{"formula": "Cd5S3Te3Zn", "sg": "Cm, #8", "case": "neutral S-on-Te antisite defect (S(Te)) (site 3 of 3), 36-atom cell, chemical potentials of the pure elements", "xc": "SCAN+rVV10", "remark": "doubtful: it includes the strain energy of another functional's geometry", "energy of formation [eV]": -0.51}